Calculated properties

Compound & Case & Theory & Remark & Result \\
\hline
single Na atom on unsupported 1H-phase WSe2 monolayer with a W vacancy and three of the Se atoms bonded to it also missing, cut from the upper face & - & rev-vdW-DF2 on r²SCAN+rVV10 geometries & not checked against measurements; leaving the opening costs more & through-layer migration barrier for an atom landing on the upper face, relative to its landing site 1.15 eV; through-layer migration barrier for an atom landing on the lower face, relative to its landing site 1.09 eV \\
formation of the CH2FCH⁺/H⁻ ion pair (cation rearranged) in electron collisions with free CH2FCH2 molecules & parent molecule: 2-fluoroethyl radical & CCSD(T)//ωB97X-D3(BJ) & not checked against measurements & reaction threshold energy from thermochemistry at 0 K 10.93 eV \\